We ran DFT-LDA on Co₃SiGe₃ (space group Cm, monoclinic) (remark: doubtful: it includes the strain energy of another functional's geometry) and found that its energy of mixing from Co3Ge4 and Co3Si4 in the C2/m structure is 6.632 meV/atom.

We ran SevenNet-0 (machine-learned potential) on Co3Si2Ge2 (space group Cm) (remark: doubtful: the cell and its end members may not have kept one structure) and found that its energy of mixing from Co3Ge4 and Co3Si4 in the C2/m structure is 2.999 meV/atom.

We ran SG4 on Co₃Si₃Ge (space group Cm, monoclinic) (remark: doubtful: the cell and its end members may not have kept one structure) and found that its energy of mixing from Co3Ge4 and Co3Si4 in the C2/m structure is -0.443 meV/atom.